compound; space group; system; functional; remark; surface energy γ [J/m2]
Ca6BiS2ClF10(103) surface; I4mm; -; r2SCAN+rVV10; -; 0.7
cesium tantalum fluoride CsTaF6; R-3; (01-12) surface plane; r2SCAN; -; 0.1
NOF(110) surface; Pnma; -; r2SCAN+rVV10; -; 0.1
nickel copper silicide Ni3CuSi4; Pm; (111) surface plane, no spin; r2SCAN; -; 1.5
Cs3As4OCl6F7(1-10) surface; P1; -; r2SCAN; -; 0.1
D019 ZrNi3; P63/mmc; (10-10) surface, no spin; r2SCAN; -; 2.3
silver gold tantalum sulfide Ag2AuTaS4; Pmn21; (101) surface plane; r2SCAN+rVV10; perhaps lowered by a distortion; 0.4
osmium boride OsB; P-6m2; (10-11) surface plane; r2SCAN; -; 3.4
c-Zr3N4(411) surface; -; -; r2SCAN; may be polar; 2.2
AlC2P(001) surface; I-42d; -; r2SCAN; -; 2.5
lead bismuth telluride Pb5Bi2Te8; C2/m; (110) surface plane; r2SCAN+rVV10; -; 0.4
CsMnGaF7; C2; (11-1) surface; r2SCAN; may be polar; 0.4
thorium vanadium nitride ThVN3; C2/c; (11-1) surface plane; r2SCAN; -; 1.4
MgTi(BO3)2(01-12) surface; R-3; -; r2SCAN; -; 0.8
NaCl-type SnAs(110) surface; -; -; r2SCAN; -; 0.5
ScTi2Ru3 intermetallic; P4/mmm; (111) surface plane; r2SCAN; -; 2.7
copper silver phosphide CuAgP4; P-1; (111) surface plane; r2SCAN; -; 0.6
calcium copper phosphide CaCuP3; P212121; (001) surface plane; r2SCAN; -; 0.7
Os3Al2Ge2Si(001) surface; P-4n2; -; r2SCAN; -; 2.3
indium aluminum bismuth antimonide InAl2BiSb2; P3m1; (01-13) surface plane; r2SCAN+rVV10; may be polar; 0.7
Cu2ZnGeTeS3; Cm; (001) surface; r2SCAN; -; 0.4
lead tin telluride PbSn3Te4; Pm-3m; (100) surface plane; r2SCAN+rVV10; -; 0.3
titanium vanadium oxide TiV3O; P4/mmm; (102) surface plane; PBEsol; perhaps lowered by a distortion; 2.9
PbGe5O12; P2; (011) surface; r2SCAN; -; 1.2
PbAs2Te4(10-1) surface; P21/m; -; r2SCAN+rVV10; -; 0.3
YWN3; R3c; (11-20) surface; r2SCAN; -; 1.5
CuC2N3(130) surface; Cmcm; -; r2SCAN+rVV10; perhaps lowered by a distortion; 0.2
Cu5HgSn2Te4Se4; P-42m; (112) surface; r2SCAN; -; 0.4
titanium silicide Ti3Si; P63/mmc; (20-21) surface plane; r2SCAN; -; 2.0
BiZr2O2; I4/mmm; (103) surface; r2SCAN; -; 0.9
AuCu3-type ScIn3(211) surface; Pm-3m; -; r2SCAN; -; 0.8
TaNiB2; C2/m; (310) surface, no spin; PBEsol; -; 3.2